- CsCu3Se2 (space group C2/c): a learned potential, which relaxed it where DFT didn't volume of the structure optimised with an ML potential alone 29.41 Å³ per atom, formation energy ΔEf predicted by a machine-learned interatomic potential (MLIP) for its own relaxed structure -0.517 eV per atom, MLIP E_hull (MLIP-relaxed structure) 76 meV per atom